GGA-PBEsol gives Sc substituting for Zr in ZrIr2Pd [P4/mmm] (1 in 8) a substitution energy E$_{sub}$ of 0.30 eV.
revTPSS predicts that the point defect Ti$_{Al}$ in rhombohedral ordered In$_{0.5}$Al$_{0.5}$O [No. 166] (1 out of 7) (remark: doubtful: it includes the strain energy of another functional's geometry) has a substitution energy E$_{sub}$ of 0.31 eV.
r²SCAN gives the point defect W$_{Hf}$ (site 1 of 2) in rhombohedral Hf4 Mg1 Se8 [No. 166] (1 out of 8) a lattice parameter a of 7.397 Å, an average distance from the dopant site to its 6 nearest neighbors of 2.658 Å and a per-atom volume change ΔV/V$_0$ of -1.143 %.
r²SCAN gives the point defect V$_{Bi}$[0] in rhombohedral Bi2 Pt1 Se1 [No. 166] (28-atom simulation cell) a N(E) within ~0.4 eV of E$_F$ of 0.448 states/eV per atom.